Simulation summary

| Formula | Symmetry | System | Method | Remark | Result |
|---|---|---|---|---|---|
| Mg3In2Ga | Cmmm, No. 65 | - | DFT (LDA) | - | density of states within about 0.4 eV of the Fermi level 0.371 states/eV per atom |
| Ti4V3C3N4 | R3m | - | N12 | - | density of states within about 0.4 eV of the Fermi level 0.539 states/eV per atom |
| tetragonal VIr | - | aluminum at the vanadium position (Al_V), substitution level 1/16 | DFT-r2SCAN | - | density of states within about 0.4 eV of the Fermi level 0.960 states/eV per atom |
| Sc6Ru3Ir2 | Immm, No. 71 | - | DFT-PBEsol | - | density of states within about 0.4 eV of the Fermi level 0.569 states/eV per atom; shear modulus (Hill average) 50.17 GPa; Young's modulus (Hill average) 134.2 GPa; highest zone-centre vibration of the computed cell 296.1 cm⁻¹; energy of mixing from Sc6Ir5 and Sc6Ru5 in the Immm structure 2.172 meV/atom; Poisson's ratio (Hill average) 0.338 |
| Pd5Ag2 | C2/c | Pb substituting for Ag, 12.5% Pb | DFT-r2SCAN | - | density of states within about 0.4 eV of the Fermi level 1.146 states/eV per atom |
| Co4Ga3Sn | R-3m, No. 166 | neutral missing cobalt atom (V_Co) (next to 6 Co, 7 Ga and 1 Sn), periodic cell with 32 atoms | DFT-r2SCAN | doubtful | density of states within about 0.4 eV of the Fermi level 0.368 states/eV per atom; spin polarisation near the Fermi level 14.02 %; net spin moment of the cell 6.949 μB; largest spin moment on one atom 1.142 μB |
| GaBPSb | Cm, No. 8 | germanium at the phosphorus position (Ge_P) (next to 1 B), substitution level 1/6 | DFT-PBEsol | - | density of states within about 0.4 eV of the Fermi level 0.119 states/eV per atom |
| Sc3Co2Al4 | P-6 | Ga substituting for Al (8-fold site), 1 in 12 | DFT-PBEsol | - | density of states within about 0.4 eV of the Fermi level 0.593 states/eV per atom; spin polarisation near the Fermi level -7.34 %; net spin moment of the cell 1.308 μB; largest spin moment on one atom 0.519 μB |
| Ca2Au3Bi | P6/mmm, No. 191 | titanium at the calcium position (Ti_Ca) (next to 12 Au and 2 Ca), substitution level 1/12 | r²SCAN+D3(BJ) | doubtful | density of states within about 0.4 eV of the Fermi level 0.326 states/eV per atom; net spin moment of the cell 1.161 μB |
| Ta13Cr3 | Amm2 | neutral Cr vacancy (14-fold site), 32-atom cell | MVS | - | density of states within about 0.4 eV of the Fermi level 1.073 states/eV per atom |
| La2MnZnN | P4/mmm, No. 123 | neutral missing nitrogen atom (V_N), periodic cell with 30 atoms | DFT-r2SCAN | - | density of states within about 0.4 eV of the Fermi level 0.605 states/eV per atom; net spin moment of the cell 0.001 μB; largest spin moment on one atom 3.528 μB |
| Zr3IrCoNiAl3 | P3, No. 143 | neutral antisite iridium on the zirconium sublattice (Ir_Zr), periodic cell with 27 atoms | r²SCAN+SOC | - | density of states within about 0.4 eV of the Fermi level 0.549 states/eV per atom |
| MgYZn | P31m | Cd substituting for Mg, 1 in 9 | vdW-DF3-opt2 | - | density of states within about 0.4 eV of the Fermi level 0.735 states/eV per atom |
| Ti3TaSn2 | P-3m1, No. 164 | neutral antisite tin on the tantalum sublattice (Sn_Ta), periodic cell with 54 atoms | optB88-vdW | - | density of states within about 0.4 eV of the Fermi level 0.873 states/eV per atom |
| CsCl-type CoSi | Pm-3m | Nb substituting for Co, 6.25% Nb | DFT-PBEsol | - | density of states within about 0.4 eV of the Fermi level 0.617 states/eV per atom; spin polarisation near the Fermi level -24.03 % |
| YSc2InN | P4/mmm, No. 123 | neutral hydrogen interstitial (H_i), periodic cell with 30 atoms | DFT (LDA) | - | density of states within about 0.4 eV of the Fermi level 0.465 states/eV per atom |